Simulation summary

The reaction SiH2(g) + Cl* → SiH2Cl* (insertion in a surface bond) at a surface Ge atom on chlorine-terminated Ge(001)-2×1 surface (slab model with a 2.56 nm² lateral cell) was studied in r2SCAN+rVV10 (remark: other bonds change too), where its transition-state interatomic distance of the Si–Ge bond made in the reaction equals 2.23 Å, its transition-state interatomic distance of the Si–Cl bond made in the reaction equals 2.48 Å, its TS bond length of the Ge–Cl bond that is cleaved equals 2.49 Å and its lower bound on the TS imaginary frequency equals 229 1/cm.